MS1 run on ZrMo2Se8 (P-3m1) finished: m_h* (harmonic average over directions) = 0.502 m0
rVV10 run on rhombohedral MgSc2Se4 (No. 166) finished: m_h* (harmonic average over directions) = 1.362 m0, G_H = 8.73 GPa, Hill Young's modulus E_H = 24.08 GPa, elastic constant C11 = 54.95 GPa, elastic constant C12 = 29.05 GPa
r2SCAN+rVV10 run on triclinic Sc2Si4O11 (No. 2) (remark: doubtful) finished: m_h* (harmonic average over directions) = 5.636 m0
PBEsol run on monoclinic LiAg2In3O6 (No. 12) finished: m_h* (harmonic average over directions) = 1.479 m0, G_H = 28.62 GPa, Hill Young's modulus E_H = 79.26 GPa, ν (Hill average) = 0.385, polycrystalline P-wave velocity = 4.891 km s⁻¹
HSE06 run on monoclinic Cs3KAg2As2 (No. 6) finished: m_h* (harmonic average over directions) = 1.722 m0, G_H = 6.61 GPa, Hill Young's modulus E_H = 17.54 GPa, highest Gamma-point phonon wavenumber of the calculated cell = 211.6 cm-1, ΔE_mix vs. Cmcm Cs2AgAs and Cmcm K2AgAs = 12.13 meV per atom, ν (Hill average) = 0.327
r2SCAN+D3(BJ) run on triclinic Al4TeSeS2Br4 (No. 1) finished: m_h* (harmonic average over directions) = 1.301 m0, highest Gamma-point phonon wavenumber of the calculated cell = 495.4 cm-1, ΔE_mix vs. P-1 Al2SeSBr2 and P-1 Al2TeSBr2 = 4.770 meV per atom
LDA run on CsInI2 (C2/c) (remark: doubtful: it relaxed to a cell whose proportions differ from the given one's by over 8%) finished: m_h* (harmonic average over directions) = 0.460 m0
mBEEF run on rhombohedral KCuF2 (No. 166) (remark: doubtful) finished: m_h* (harmonic average over directions) = 5.499 m0